DFT results

the reaction HfCpCl3* + SiI3* → HfCpCl2* + SiClI3* on Si-terminated HfSi(210) (axes b < c < a) was studied in optB88-vdW//rev-vdW-DF2 (remark: the same calculation in rev-vdW-DF2 missed its lab check; an adsorbate has partly split; the barrier may be too low, as DFT didn't follow the whole path), where its E_act vs. separately adsorbed reactants equals 1.80 eV. Within RPBE//rev-vdW-DF2, the reaction Ir(CH2CHCHCH2)(Cp)* + O* → Ir(cyclo[CCHCHCHCH])(CH2CHCHCH2)* + OH* on Ir(111) precovered with 7.4 O per nm² (supercell area of 1.61 nm²) is found to have an E_act vs. separately adsorbed reactants of 0.68 eV. Within optB88-vdW//rev-vdW-DF2, the reaction Ru(PhEt)(chd)* + O* → Ru(cyclo[CH2CHCHCHCHCH])(PhEt)* + OH* on Ru(10-11) (PhEt: ethylbenzene, chd: 1,3-cyclohexadiene) (remark: the same calculation in rev-vdW-DF2 missed its lab check; an adsorbed state has a lower form, perhaps behind a barrier; a lower path, on which other bonds change too, may exist) is found to have an E_act vs. separately adsorbed reactants of 2.11 eV. Within r2SCAN+rVV10//rev-vdW-DF2, the reaction CH3OH* + Cl* → CH3O* + HCl* on Mo(321) precovered with 7.2 Cl per nm² (supercell area of 1.11 nm²) (remark: the same calculation in rev-vdW-DF2 missed its lab check on clean surfaces' barriers; the barrier may be too high, as the path starts above the reactants' lowest state) is found to have an E_act vs. separately adsorbed reactants of 1.18 eV and a transition-state energy relative to the separately adsorbed products of 0.23 eV. Within r2SCAN+rVV10//rev-vdW-DF2, the reaction Si2H6* + Br* → SiH3SiH2* + HBr* on Si-terminated tetragonal MoSi2(112) precovered with 6.5 Br per nm² (1.24 nm² cell) (remark: the same calculation in rev-vdW-DF2 missed its lab check on clean surfaces' barriers; the surface itself rearranges; the layer has a lower arrangement that the search missed; the barrier may be too high, as the path starts above the reactants' lowest state; the layer rearranges into a higher form than its reference, and a lower one may exist) is found to have an E_act vs. separately adsorbed reactants of 2.11 eV. Within r2SCAN+rVV10//rev-vdW-DF2, the reaction TiCl4* + H* → TiCl3* + HCl* on Al-terminated Al3Ti(110) precovered with 17.1 H per nm² (supercell area of 1.4 nm²) (remark: the same calculation in rev-vdW-DF2 missed its lab check on clean surfaces' barriers; an adsorbed state may be short-lived; the barrier may be far too high, as the path may not begin at the reactant's lowest pose; the surface itself rearranges; the layer rearranges into a higher form than its reference, and a lower one may exist; the search may have missed a lower arrangement of the layer) is found to have an E_act vs. separately adsorbed reactants of 2.57 eV. the reaction Ru(acac)3* + H* → Ru(acac)2* + Hacac* on Al-terminated RuAl(100) precovered with 11.2 H per nm² (1.61 nm² cell, Hacac: acetylacetone (enol), acac: acetylacetonate) was studied in optB88-vdW//rev-vdW-DF2 (remark: the same calculation in rev-vdW-DF2 missed its lab check on clean surfaces' barriers; the barrier may be far too high, as the path may not begin at the reactant's lowest pose; a lower path, on which other bonds change too, may exist; only an estimate, as no saddle converged), where its E_act vs. separately adsorbed reactants equals 2.67 eV. the reaction Ni(EtCp)* + H* → Ni* + EtCpH* on Al-terminated Ni2Al3(10-11) (EtCpH: 1-ethylcyclopentadiene) was studied in optB88-vdW//rev-vdW-DF2 (remark: the same calculation in rev-vdW-DF2 missed its lab check; the surface itself rearranges; the saddle is only one stage's, and another may be higher; DFT didn't follow the whole path), where its E_act vs. separately adsorbed reactants equals 2.74 eV. Within RPBE//rev-vdW-DF2, the surface step NH3* + F* → NH2* + HF* on the Hf/N-terminated (100) face of HfN (remark: freeing the products takes more than this barrier; the path's real top is probably higher; only an estimate, as no saddle converged; a reactant or product has no intact minimum) is found to have an E_act vs. separately adsorbed reactants of 1.73 eV. Within RPBE//rev-vdW-DF2, the reaction cyclo[CCH(O)CH2CH2CCHCHCH2]* + O* → cyclo[CCH(O)CH2CH2CCHCHCH]* + OH* on Rh(100) is found to have an E_act vs. separately adsorbed reactants of 1.11 eV. the reaction ZrCp2Cl2* + SiCl3* → ZrCp2Cl* + SiCl4* on Si-terminated ZrSi2(021) (axes c < a < b) was studied in r2SCAN+rVV10//rev-vdW-DF2 (remark: the same calculation in rev-vdW-DF2 missed its lab check; the top lies below the separated reactants or products), where its E_act vs. separately adsorbed reactants equals 1.22 eV. the reaction MoCl4* + H* → MoCl3* + HCl* on Si-terminated Mo5Si3(110) was studied in r2SCAN+rVV10//rev-vdW-DF2 (remark: the same calculation in rev-vdW-DF2 missed its lab check; a bond is so stretched that an adsorbate may be little more than its pieces; the barrier may be far too high, as the path may not begin at the reactant's lowest pose; the path may not begin at the reactant's pose; only an estimate, as no saddle converged; further bonds break past the saddle), where its E_act vs. separately adsorbed reactants equals 2.28 eV. Within rev-vdW-DF2, the reaction RhCl3* + Si* → RhCl2* + SiCl* on Si-terminated MnP-type RhSi(011) (axes b < a < c) precovered with 12.6 Si per nm² (supercell area of 1.58 nm²) (remark: this method missed its lab check on clean surfaces' barriers; the surface itself rearranges; the layer rearranges into a higher form than its reference, and a lower one may exist; it may split as it lands; the barrier may be too high, as the path starts above the reactants' lowest state; the search may have missed a lower arrangement of the layer; further bonds break past the saddle) is found to have an E_act vs. separately adsorbed reactants of 2.16 eV. Within optB88-vdW//rev-vdW-DF2, the reaction Si3H8* + Cl* → SiH3SiH2SiH2* + HCl* on Ni-terminated δ-Ni2Si(100) (axes b < a < c) precovered with 5.7 Cl per nm² (supercell area of 1.05 nm²) (remark: the same calculation in rev-vdW-DF2 missed its lab check on clean surfaces' barriers; an adsorbed state may be short-lived; it may split as it lands; the barrier may be too high, as the path starts above the reactants' lowest state; the layer rearranges into a higher form than its reference, and a lower one may exist; close to its periodic image, so may depend on the cell's size) is found to have an E_act vs. separately adsorbed reactants of 1.62 eV. the reaction Ta((CH3)3CN)(N(CH3)2)2(NH2)* + H* → Ta((CH3)3CN)(N(CH3)2)(NH2)* + HN(CH3)2* on N-terminated ε-TaN(10-11) was studied in rev-vdW-DF2 (remark: this method missed its lab check), where its E_act vs. separately adsorbed reactants equals 1.96 eV. Within optB88-vdW//rev-vdW-DF2, the elementary reaction ZrF4(ads) + AlCl2(ads) → AlCl2F(ads) + ZrF3(ads) on the Al-terminated (110) surface of ZrAl3 (D0_23) (remark: the same calculation in rev-vdW-DF2 missed its lab check) is found to have an E_act vs. separately adsorbed reactants of 0.68 eV.